DFT results

According to r2SCAN, ThMnSe3 [Cmcm] (remark: not the ground state; doubtful: it includes the strain energy of another functional's geometry) has a formation energy of -1.57 eV/atom.

According to MACE-MPA-0 (machine-learned potential), NbTi$_{2}$MoC$_{4}$ [Cmm2, orthorhombic] has a volume of 10.9 Å³/atom.